Simulation summary

## Gd2Si2O7 in P21/c, (010) surface, 11.0 Å film
rigid-ion Morse (force field) results
surface energy γ: 1.05 J/m^2

## TaNbW2Se8 in P3m1, neutral W vacancy (site 1 of 2), 36-atom cell
r2SCAN meta-GGA results
D(E) averaged from about 0.4 eV below to about 0.4 eV above EF: 0.581 states/eV per atom